We ran PET-MAD-S 1.6 (machine-learned potential) on monoclinic ordered Hf$_{0.5}$Ti$_{0.5}$Se$_2$ (Pc) and found that its bulk modulus is 86 GPa.